Q: What does r2SCAN meta-GGA give for Pd8Zn2Bi (C2/m)?
A: The Pd 4d projected DOS at the Fermi level (states/eV per Pd atom) is 0.28, the Zn 3d projected DOS at the Fermi level (states/eV per Zn atom) is 0.006, the Bi 6s projected DOS at the Fermi level (states/eV per Bi atom) is 0.10 and the Bi 6p projected DOS at the Fermi level (states/eV per Bi atom) is 0.42.

Task: estimate the r2SCAN meta-GGA result for Ba2Ge3MgZn4 (P-4m2).
Answer: real part of the dielectric function at 633 nm 4.4 and imaginary part of the dielectric function at 633 nm 20

Q: What does HSE06 hybrid DFT give for K2Pd2S4U (C2/m)?
A: The computed energy gap is 0.26 eV.

Q: What does r2SCAN meta-GGA give for NaNO2 (Imm2)?
A: The E_f is -0.93 eV atom⁻¹.
In experiments on it, the formation enthalpy is -359.4 kJ/mol (298 K).

Q: What does r2SCAN meta-GGA give for Sr2Ni3AuSb4 (P-4m2)?
A: The DOS at the Fermi level (SOC included) is 0.44 per eV per atom.

Task: estimate the r2SCAN meta-GGA result for BaO3Sb (R-3).
Answer: electron effective mass in the ab plane 0.29 m_e and c-axis electron effective mass 0.32 m_e

Q: What does r2SCAN meta-GGA give for Hg2Pt (P4/mmm)?
A: The interband imaginary permittivity ε″ at 0.5 eV is 12, the interband imaginary permittivity ε″ at 0.75 eV is 18, the interband imaginary permittivity ε″ at 1 eV is 9.0, the interband imaginary permittivity ε″ at 1.25 eV is 5.3, the interband imaginary permittivity ε″ at 1.5 eV is 8.3 and the interband imaginary permittivity ε″ at 2 eV is 9.4.

Q: What does r2SCAN meta-GGA give for Ti5VIr2 (P-4m2)?
A: The E_f is -0.60 eV atom⁻¹.

Task: estimate the r2SCAN meta-GGA result for Ca2Ge2Pt3 (C2/m).
Answer: interband imaginary permittivity ε″ at 0.5 eV 67, interband imaginary permittivity ε″ at 0.75 eV 45, interband imaginary permittivity ε″ at 1 eV 34, interband imaginary permittivity ε″ at 1.25 eV 27, interband imaginary permittivity ε″ at 1.5 eV 21 and interband imaginary permittivity ε″ at 2 eV 11

Task: estimate the r2SCAN meta-GGA result for Ca2Ni3PdSb4 (P-4m2).
Answer: ρλ figure of merit along the worst transport axis 21.5 ×10⁻¹⁶ Ω m²

Q: What does r2SCAN+rVV10 give for Li2S·5H2O (Cmcm)?
A: The average Li Bader charge is 0.91 e, the average O Bader charge is -1.27 e, the average H Bader charge is 0.58 e and the average S Bader charge is -1.29 e.

Task: estimate the HSE06 hybrid DFT result for HfTe (I41md).
Answer: computed energy gap 0.00 eV

Task: estimate the HSE06 hybrid DFT result for KO8P3 (P-3).
Answer: computed minimum direct energy gap 7.42 eV and computed band gap with SOC 7.27 eV

Task: estimate the r2SCAN with spin–orbit coupling result for NaCdAsO4 (Pnma).
Answer: r2SCAN gap with SOC 2.92 eV

Q: What does r2SCAN meta-GGA give for Rh6IrZn (C2/m)?
A: The E_f is -0.10 eV atom⁻¹.

Q: What does r2SCAN meta-GGA give for ScRu2Ge (P4/mmm)?
A: The bulk modulus B is 199 GPa.